First-principles data

[r2SCAN meta-GGA] GaMnIr2 (Fm-3m): imaginary dielectric function ε2 (interband only) at 3 eV = 20, imaginary dielectric function ε2 (interband only) at 5 eV = 10
[r2SCAN meta-GGA] In3Sr (Cmcm): imaginary dielectric function ε2 (interband only) at 3 eV = 12, imaginary dielectric function ε2 (interband only) at 5 eV = 3.0
[r²SCAN+U] RuCoBiO6 (P312): imaginary dielectric function ε2 (interband only) at 0.5 eV = 26, imaginary dielectric function ε2 (interband only) at 0.75 eV = 14, imaginary dielectric function ε2 (interband only) at 1 eV = 7.8, imaginary dielectric function ε2 (interband only) at 1.25 eV = 8.8, imaginary dielectric function ε2 (interband only) at 1.5 eV = 8.0, imaginary dielectric function ε2 (interband only) at 2 eV = 7.1
[r2SCAN meta-GGA] MnNi6Rh (P4/mmm): imaginary dielectric function ε2 (interband only) at 0.5 eV = 42, imaginary dielectric function ε2 (interband only) at 0.75 eV = 49, imaginary dielectric function ε2 (interband only) at 1 eV = 47, imaginary dielectric function ε2 (interband only) at 1.25 eV = 40, imaginary dielectric function ε2 (interband only) at 1.5 eV = 34, imaginary dielectric function ε2 (interband only) at 2 eV = 25